Within r²SCAN, α-Ga2O3:Ti (R-3c) with 1.56% of Ga replaced by Ti (6.5 × 10^20 cm^-3) (periodic array of neutral dopants, at the undoped r2SCAN lattice, site symmetry 1, no spin-orbit coupling) (remark: not checked against measurements; another form is close in energy, and other methods may prefer it; dopant states pin the Fermi level, so the carrier count is an estimate) is found to have a Ti character of the CBM of 0.2 % and an energy of the minority-spin conduction band edge relative to the majority-spin edge of 0.003 eV.